DFT results

Ba2SnSiGe2 [Pc, #7] by vdW-DF2 (remark: doubtful: it includes the strain energy of another functional's geometry) → ΔE_mix vs. P2/c BaSiGe and P2/c BaSnGe 7.365 meV atom⁻¹